Calculated properties

* (001) Ba2HfO4 surface (I4/mmm, no. 139), t_film = 20.3 Å: PBE mean distance to the nearest neighbour 2.285 Å, distance between the film's outermost nuclei 17.81 Å, shortest distance between two atoms 2.068 Å
* (001) FePdSi2 surface (P21, no. 4), t_film = 4.7 Å: PBE (remark: doubtful) mean distance to the nearest neighbour 2.354 Å, distance between the film's outermost nuclei 3.083 Å, shortest distance between two atoms 2.311 Å
* WC-type NbN (P-6m2), (11-20) surface, 8.8 Å film: LDA mean distance to the nearest neighbour 2.130 Å, distance between the film's outermost nuclei 7.113 Å, shortest distance between two atoms 2.032 Å
* (11-20) TiNbC2 surface (R-3m, no. 166), t_film = 6.2 Å: PBEsol mean distance to the nearest neighbour 2.071 Å, distance between the film's outermost nuclei 4.589 Å, shortest distance between two atoms 2.031 Å
* (110) zinc-blende aluminum monophosphide surface, t_film = 9.7 Å: PBEsol mean distance to the nearest neighbour 2.342 Å, distance between the film's outermost nuclei 8.095 Å, shortest distance between two atoms 2.318 Å
* zinc-blende HgSe (F-43m), (110) surface, 8.9 Å film: PBE mean distance to the nearest neighbour 2.627 Å, distance between the film's outermost nuclei 7.104 Å, shortest distance between two atoms 2.627 Å
* Co (cobalt metal), slab model of the (111) surface, ~8 Å thick, outermost Co replaced by Rh: PBE mean distance to the nearest neighbour 2.495 Å, height between the outermost atoms 6.361 Å, distance from a replaced site to the nearest atom of the rest of the film 2.594 Å
* Al4BSb5 (Imm2), (100) surface, 8.4 Å film: PBEsol mean distance to the nearest neighbour 2.502 Å, distance between the film's outermost nuclei 7.232 Å, shortest distance between two atoms 2.250 Å
* anatase HfO2 (I41/amd), (001) surface, 7.8 Å film: PBEsol mean distance to the nearest neighbour 2.056 Å, distance between the film's outermost nuclei 6.231 Å, shortest distance between two atoms 2.050 Å
* Fe2Ni3, (100) film, about 7 Å thick ({211} on the underlying cubic axes), with Pt for the outermost Fe: PBEsol mean distance to the nearest neighbour 2.423 Å, height between the outermost atoms 6.526 Å, distance from a replaced site to the nearest atom of the rest of the film 2.522 Å
* SnBiSbSe4 (R3m), sheet, 2 layers: rev-vdW-DF2 mean distance to the nearest neighbour 2.906 Å, height between the outermost atoms 23.56 Å, mean spacing of the layers 13.07 Å
* Cu2WS2Se2 (P2, no. 3), isolated sheet, 2-layer-thick film: PBE+D3(BJ) mean distance to the nearest neighbour 2.298 Å, height between the outermost atoms 8.195 Å, mean spacing of the layers 5.282 Å
* (0001) Ni3Ti-type HfPd3 surface, t_film = 20.9 Å: PBE mean distance to the nearest neighbour 2.767 Å, distance between the film's outermost nuclei 18.58 Å, shortest distance between two atoms 2.712 Å
* corundum-type In2O3 (R-3c), (0001) surface, 7.4 Å film: PBE mean distance to the nearest neighbour 2.090 Å, distance between the film's outermost nuclei 4.971 Å, shortest distance between two atoms 2.011 Å
* GaSb (gallium(III) antimonide), slab model of the (110) surface, ~11 Å thick, outermost Sb replaced by Bi: PBE mean distance to the nearest neighbour 2.687 Å, height between the outermost atoms 9.550 Å, distance from a replaced site to the nearest atom of the rest of the film 2.727 Å
* TaZrS4 (P2/m, no. 10), isolated sheet, layer number N = 1: PBE+D3(BJ) mean distance to the nearest neighbour 2.488 Å, height between the outermost atoms 3.047 Å, lattice constant a 3.469 Å, lattice constant b 6.045 Å